Simulation summary

V<sub>2</sub>TaC<sub>2</sub> (#15) | DFT-r2SCAN | electron-phonon coupling constant λ 0.387 | electrons' mean free path at 300 K 5.138 nm
LaTeI (#129) | MS1 | volume 35 Å³/atom